Calculated properties

When ScAl4N5 [Immm] (-1.2% biaxial strain in the (001) plane) is calculated with LAK, the mean electron effective mass is 0.55 electron masses.

When C<sub>18</sub>H<sub>4</sub>Cl<sub>4</sub>N<sub>4</sub>S<sub>4</sub> [P-1] (at 2 GPa) is calculated with r2SCAN+SOC (remark: doubtful), the mean electron effective mass is 1.42 electron masses.